[DFT-PBEsol] Bi₅Sb₇ (No. 8): calculated band gap = 0.00 eV
[DFT-r2SCAN] K2CuNbS4 (Fddd), (100) surface, 5.5 Å film: ionization potential (IP) = 4.15 eV
[DFT-PBEsol] (010) Zr₃Zn₄In₂ surface (No. 12), thickness t = 8.8 Å: surface energy γ = 1.58 J/m2
[DFT-r2SCAN] LiCd₂GaS₄ (No. 121), neutral missing cadmium atom (V_Cd), 32-atom host supercell: net μ_spin per cell = 2 Bohr magnetons, maximum local spin moment = 0.271 Bohr magnetons
[HSE06+D3(BJ)] AuN₂Te (No. 2): formation energy per atom = 0.07 eV atom⁻¹
[DFT-PBEsol] GeN₃Br (No. 11): average electron effective mass = 1.72 m_0
[DFT-r2SCAN] (010) SrCuMnSe₃ surface (No. 11), thickness t = 5.9 Å: density of states within about 0.2 eV of the Fermi energy = 0.219 states/eV per atom, spin polarization near the Fermi level = 96.27 %, maximum local spin moment = 4.130 Bohr magnetons
[PBEsol+SOC] UFe₈Al₄ (No. 139) (remark: doubtful): density of states within about 0.4 eV of the Fermi energy = 1.130 states/eV per atom, maximum local spin moment = 1.719 Bohr magnetons, maximum magnitude of the site-projected orbital moment = 0.974 Bohr magnetons
[DFT-r2SCAN] (010) TiAu₉ surface (No. 12), thickness t = 4.0 Å: mean distance to the closest neighbouring atom = 2.678 angstrom, separation of the film's two opposite outermost atomic planes = 3.176 angstrom, shortest nearest-neighbor distance = 2.646 angstrom
[DFT-PBEsol] HfTa₄Si₃ (No. 140): density of states within about 0.4 eV of the Fermi energy = 0.580 states/eV per atom
[DFT-PBEsol] (110) CsPSSe₂ surface (No. 71), thickness t = 11.4 Å: surface energy γ = 0.07 J/m2
[sX-LDA] Mg2Al3InTe8 (Pm): average electron effective mass = 0.19 m_0
[MS-B86bl] (110) TiPd₂In surface (No. 225), thickness t = 6.7 Å (remark: doubtful: it includes the strain energy of another functional's geometry): surface energy γ = 1.36 J/m2
[DFT-r2SCAN] (112̄0) CrIr surface (No. 187), thickness t = 12.0 Å (remark: doubtful: the cells may be in different spin or electronic states, so their differences needn't come from the stated change): density of states within about 0.2 eV of the Fermi energy = 0.977 states/eV per atom
[DFT-r2SCAN] LuY₂Fe₉ (No. 166): density of states within about 0.4 eV of the Fermi energy = 0.841 states/eV per atom, spin polarization near the Fermi level = -64.37 %, maximum local spin moment = 2.607 Bohr magnetons
[DFT-r2SCAN] Sr₂CuO₂Cl₂ (No. 139), neutral missing strontium atom (V_Sr), 35-atom simulation cell, with respect to the elemental phases: defect formation enthalpy ΔH_f = 7.28 eV
[DFT-PBEsol] YMnSiN (No. 129): density of states within about 0.2 eV of the Fermi energy = 0.483 states/eV per atom, spin polarization near the Fermi level = 41.64 %, G_VRH = 70.52 GPa, Hill-averaged Young's modulus = 184.8 GPa, C11 = 200.4 GPa, C12 = 143.3 GPa
[OFR2] Cs2NaUCl6 (Fm-3m): magnetic moment per atom = 0.30 μB per atom
[DFT-HSE06] (010) Sc₆GeS₅ surface (No. 12), thickness t = 16.5 Å (remark: doubtful: it includes the strain energy of another functional's geometry): surface energy γ = 1.02 J/m2
[GAM] D022 NbAl₃ (No. 139): density of states within about 0.4 eV of the Fermi energy = 0.188 states/eV per atom
[SOGGA11] Ca4IrO6 (R-3c), Cr substituting for Ir, 1 in 4 (remark: doubtful: the moment doesn't fit the electron count, so bands are partly filled on this k-mesh): net μ_spin per cell = 2.189 Bohr magnetons, maximum local spin moment = 2.206 Bohr magnetons
[DFT-PBEsol] Ti4VFe5 (P4/mmm), (101) surface, 11.4 Å film: density of states within about 0.2 eV of the Fermi energy = 0.708 states/eV per atom, spin polarization near the Fermi level = 12.22 %, maximum local spin moment = 0.590 Bohr magnetons
[DFT (LDA)] Cu₂MoSe₄ (No. 111): cell volume per atom = 22.4 Å³ per atom
[TM] BaYMnS4 (P21/m), Cs substituting for Ba, 1 in 4: density of states within about 0.4 eV of the Fermi energy = 0.281 states/eV per atom, spin polarization near the Fermi level = 99.07 %, net μ_spin per cell = 15 Bohr magnetons, maximum local spin moment = 3.272 Bohr magnetons